DFT results

ordered Sr3Sn0.5Ge0.5O (space group No. 123), 1 + 1 superlattice | r²SCAN | energy of formation: -1.64 eV/atom